Computed values

[r2SCAN] Al-site Cl at the [1-10] symmetric tilt Σ3 (112) grain boundary in CsCl-type IrAl, solute at the Al site with the most free volume, 1 atom per 0.88 nm² (remark: not checked against measurements): E_seg relative to a substitutional site in bulk IrAl (negative if bound) = -0.42 eV